1. CsHf9N12 in P31m: DFT (r2SCAN) computed band gap 0.00 eV